First-principles data

[HSE06 hybrid DFT] RuPdGa2 (space group P4/mmm), (110) surface, 4.3 Å film (remark: doubtful: it includes the strain energy of another functional's geometry): surface energy γ = 1.69 J/m²
[GGA-PBEsol] (0001) C40 niobium disilicide surface, film thickness 11.0 Å: calculated bandgap energy = 0.00 eV [measured: bulk NbSi2 (P6222): band gap 0 eV (a metal, no gap)]
[HSE06 hybrid DFT] Ga3N2P (space group P3m1), (11-20) surface, 8.5 Å film (remark: doubtful: it includes the strain energy of another functional's geometry): surface energy γ = 0.62 J/m²
[GGA-PBEsol] Ti6CuTe2, (10-10) film, about 12 Å thick (on the ordered crystal's own axes), with Hf for the outermost Ti: WF = 3.76 eV